First-principles data

r²SCAN gives HoNi2Ge2 (space group #139) (remark: not the ground state; doubtful: the cell isn't fully relaxed) a net magnetization of 0.76 Bohr magnetons per atom.

r²SCAN gives Ca on the Rb site (Ca(Rb)) in RbBaBr3 (space group #59) (substituted fraction x = 1/6) an energy of substitution of 1.06 eV.

GGA-PBEsol gives a neutral Sn vacancy (V(Sn)) (site 3 of 3) in SiSn (space group #5) (30 atoms per supercell) a calculated energy gap between occupied and unoccupied states of 0.000 eV.

In the lab, CaCO3 (R-3c) shows a formation enthalpy of -2.5017 eV/atom (298 K). r²SCAN predicts that CaCO3-IIIb (space group #2) (remark: doubtful: it includes the strain energy of another functional's geometry) has a heat of formation of -2.45 eV per atom.

HSE predicts that the (100) face of Ta10W (space group #12) (5.8 Å thick film) has a vacuum work function of 3.52 eV.

r²SCAN gives the (11-20) surface of Nb4B2SnS (space group P-6m2) (8.2 Å film) a vacuum work function of 3.98 eV.

r²SCAN gives Bi substituting for Pd (4-fold site) in Co3Pd2CuSe8 (space group R3m) (1 in 4) a DOS near E_F (about ±0.4 eV) of 0.390 states/eV per atom.

HSE06+D3(BJ) predicts that HfSn2S6 (space group #164) has a calculated largest energy gap near the Fermi level of 2.023 eV and a calculated energy gap between occupied and unoccupied states of 2.023 eV.

MACE-MPA-0 (machine-learned potential) predicts that the (100) face of In4AlN5 (space group #119) (5.1 Å thick film) (remark: doubtful: the cells may differ in a second way, such as a distortion that only some of them made, so their differences needn't come from the stated change) has a surface energy of 1.49 J m-2.

HSE gives the (110) face of Ti4FeRh (space group #123) (6.4 Å thick film) (remark: doubtful: it includes the strain energy of another functional's geometry) a surface energy of 2.41 J m-2.

BEEF-vdW gives the (001) face of Pt6Cu5As (space group #71) (5.9 Å thick film) a vacuum work function of 5.29 eV.

r2SCAN-L predicts that Fe on the Co site (Fe(Co)) (next to 9 Co and 3 Ni) in Co3PdNi (space group #160) (x_Fe = 16.7%) (remark: doubtful: differences from other cells or methods may come from unequal k-meshes, smearings or other settings) has a total spin magnetic moment of the cell of 13.15 μB.

r²SCAN predicts that SrLaSi4 (space group #119) has a V/N of 22.4 Å3/atom.

HISS predicts that a neutral Al antisite on the Cu site (Al(Cu)) (site 1 of 2) in Cu3AlS4 (space group #121) (40 atoms per supercell) has a DOS near E_F (about ±0.4 eV) of 0.455 states/eV per atom.

GGA-PBEsol gives PbZrO3 (space group #161) a heat of formation of -2.58 eV per atom.

GGA-PBEsol gives Cu4AuSn (space group #5) a heat of formation of -0.03 eV per atom.

r²SCAN gives a neutral Ti vacancy (V(Ti)) (site 1 of 4) in Ti4Nb3 (space group #11) (28-atom supercell, Nb-rich conditions) a ΔE_f of 1.91 eV.

r2SCAN+SOC gives the (100) surface of Nb3Al2 (space group P4/mbm) (17.4 Å film) a DOS near E_F (about ±0.2 eV) of 0.579 states/eV per atom.

HSE gives Na on the Ba site (Na(Ba)) in rhombohedral BaBiO3 (space group #148) (substituted fraction x = 1/6) (remark: doubtful: the cell isn't fully relaxed) a DOS near E_F (about ±0.4 eV) of 0.056 states/eV per atom.

HSE gives Ni on the Al site (Ni(Al)) in MgLa3Al2 (space group #123) (substituted fraction x = 1/8) (remark: doubtful: it includes the strain energy of another functional's geometry) an energy of substitution of 0.59 eV.

revTPSS predicts that TaNb3Ru12 (space group #229) (remark: doubtful: it includes the strain energy of another functional's geometry) has a ΔH_mix relative to NbRu3 (Pm-3m) and TaRu3 (Pm-3m) of -0.633 meV per atom.

HSE gives the (010) face of Cd2HgZn2S5 (space group #8) (7.9 Å thick film) a VBM depth below vacuum of 6.53 eV.

r²SCAN predicts that a neutral H interstitial in Hf2ZrCo4Si4 (space group Immm) (33-atom cell) has a DOS near E_F (about ±0.4 eV) of 0.586 states/eV per atom.

HSE gives AgSi2Bi3 (space group #9) a calculated band gap of 0.00 eV.

r²SCAN gives Pb5STe4 (space group #166) a V/N of 33.1 Å3/atom.

HSE gives MgAu2AgAl2 (space group #164) a calculated band gap of 0.00 eV.

vdW-DF gives CoCrS2Br2 (space group #11) a maximum local spin moment of 2.842 μB.

r²SCAN gives Al substituting for Fe (site 2 of 3) in ScFe3 (space group R-3m) (2.78% Al) a DOS near E_F (about ±0.4 eV) of 0.725 states/eV per atom, a spin polarisation near the Fermi level of -49.08 %, a total spin magnetic moment of the cell of 71.53 μB and a maximum local spin moment of 2.655 μB.

r2SCAN+rVV10 gives the (11-20) face of Mn2SnF6 (space group #162) (11.1 Å thick film) (remark: doubtful: it includes the strain energy of another functional's geometry) a surface energy of 0.41 J m-2.

HSE gives Se substituting for As in BaMgAsH (space group P3m1) (1 in 9) (remark: doubtful: it includes the strain energy of another functional's geometry) an energy of substitution of 0.24 eV.

HSE gives U4Ir4TlIn (space group #83) a net magnetization of 0.84 Bohr magnetons per atom.

EAM (force field) predicts that the (110) face of FeCo2Pt3Ni2 (space group #99) (9.4 Å thick film) has a surface energy of 2.37 J m-2.